{"compound": "amorphous Al2O3 with 7.2 OH/nm²", "system": "reaction O-H* + HfCl4 → O-HfCl3* + HCl at a full inhibitor layer of aniline (bound by aniline + OH* → C6H6N* + H2O; 4.5 per nm²), less one molecule per cell,, supercell area 1.11 nm², p_gas = 10 Pa", "method": "transition-state theory on HSE06-D3(BJ)//r²SCAN+rVV10", "remark": "not checked against measurements; a higher saddle may lie on the way; from a constrained structure, not a true saddle; one patch of a glass that a learned potential made; the slab has a lower form; with estimated vibrations", "Arrhenius activation energy of the reaction from the adsorbed state (250 °C) [eV]": 1.00, "log10 of the rate constant of the reaction from the adsorbed state in s⁻¹ (250 °C)": 3.5, "log10 of the reaction probability per collision (250 °C)": 0.0}
{"compound": "hexagonal La2O3", "system": "defect pair of a H interstitial and a H interstitial, charge +2, at a 4-fold site of O, C1 but nearly Cs symmetry, atom: the other of the defect's two H, with 1 O and 3 La as neighbours", "method": "r²SCAN", "single-atom (Einstein) wavenumber (stiffest axis, with all other atoms held) [cm-1]": 3054, "single-atom (Einstein) wavenumber (middle axis, with all other atoms held) [cm-1]": 1167, "single-atom (Einstein) wavenumber (softest axis, with all other atoms held) [cm-1]": 958}
{"compound": "hydrogenated amorphous silicon carbonitride (a-SiCN:H, 39 at.% H, Si36N22C28H54 cell)", "system": "reaction Si-C + CH3OH → Si-OCH3 + H-C of one molecule with one Si-C bond, site selected as typical, Si–C distance 1.9 Å, first shell of 1 N and 3 C for the attacked Si, 1 H and 3 Si for the leaving C, Si–C–neighbor angles 104°, 110°, 121°", "method": "PBE0-D3(BJ) on r²SCAN+rVV10 geometries", "remark": "not checked against measurements; the glass is a bond-switching model", "energy of the molecule beside the bond before it reacts (relative to the free gas and the empty glass) [eV]": -0.53}
{"compound": "coherently strained W film on bare TiN(100)", "method": "PBEsol", "remark": "the same calculation in r2SCAN+rVV10 missed its lab check on wetting", "energy per atom to add monolayer 1 from the unstrained bulk metal (negative if it wets) [eV]": 2.07, "energy per atom to add monolayer 2 from the unstrained bulk metal [eV]": -0.08, "energy per atom to add monolayer 3 from the unstrained bulk metal [eV]": 0.33, "change in surface energy from the first monolayer, against the bulk metal [J/m²]": 3.72, "binding energy per atom of the first monolayer against free atoms (positive if bound) [eV]": 7.07}
{"compound": "Pt interstitial within a freestanding 1T-PtSe2 monolayer", "method": "dielectric-dependent range-separated hybrid r²SCAN", "remark": "the same atoms are lower as another defect; such values missed their lab check", "transition level above valence band (+1/0) [eV]": 0.71, "transition level below conduction band (+1/0) [eV]": 1.76, "transition level relative to the vacuum level (+1/0) [eV]": -5.73, "transition level above valence band (0/-1) [eV]": 1.80, "transition level below conduction band (0/-1) [eV]": 0.67, "transition level relative to the vacuum level (0/-1) [eV]": -4.64}
{"compound": "SiO2(101) (α-cristobalite, 4.9 single silanols/nm²)", "system": "gain peak (mostly the symmetric C-H stretch of CH3 bonded to N) in the infrared difference spectrum (after less before, reacting groups only, field normal to the surface, 20 cm-1 line width) of the step O-H* + Hf(NEtMe)4 → O-Hf(NEtMe)3* + HNEtMe, 1.6 nm² supercell", "method": "r²SCAN+rVV10", "remark": "not checked against measurements; the product may have lower forms", "infrared intensity gained (per cell, as that of one line of the same height) [km/mol]": 120}
{"compound": "an extra Al atom in amorphous Ta75Si25", "system": "relaxed from the largest voids, mean over sites", "method": "r²SCAN", "remark": "a learned potential made the glass", "Bader charge of Al (at rest) [e]": 1.05, "Bader volume of Al (at rest) [Å³]": 8.8, "magnetic moment of Al (at rest) [μB]": 0.0, "distance from Al to its nearest atom (at rest) [Å]": 2.42}
{"compound": "a-InGaZnO4 (cooling rate 3 K/ps)", "system": "O atom (of a hydroxyl; neighbours Zn at 2.02 Å (which has 4 O), Ga at 2.16 Å (5 O), In at 2.32 Å (6 O); H at 0.991 Å; 0.99 Å from the defect) at interstitial H (charge +1; as a hydroxyl; nearest metals Zn at 2.4 Å, Zn at 2.5 Å, In at 2.6 Å, Ga at 2.9 Å and In at 3.0 Å), 1 eV smearing, energy calibration from the experimental ZnO peak position", "method": "r²SCAN with a full core hole", "remark": "such values missed their lab check; a learned potential made the glass; includes a lasting rearrangement of the glass", "onset of the O K-edge absorption (where the cross-section reaches 0.25 Mb) [eV]": 533.65, "centroid of the O K-edge absorption (over 528 to 548 eV) [eV]": 539.17, "peak energy of the O K-edge absorption (1st of 2 peaks) [eV]": 535.6, "peak energy of the O K-edge absorption (2nd of 2 peaks) [eV]": 539.2}